Simulation summary

rhombohedral LaMoN3 (space group R3c)
functional: hybrid DFT (HSE06)
theoretical minimum direct band gap: 2.35 eV

tetragonal Ba4Sb2Te (space group I-42d)
functional: hybrid DFT (HSE06)
theoretical minimum direct band gap: 1.58 eV